Calculated properties

Al2 Ru1 W1 in P4/mmm, No. 123; PET-OMat-S (machine-learned potential); G_VRH: 44.49 GPa; modulus of elasticity (Hill average): 123.5 GPa; elastic tensor component C11: 251.9 GPa; elastic tensor component C12: 170.4 GPa; elastic tensor component C13: 148.5 GPa; elastic tensor component C33: 226.4 GPa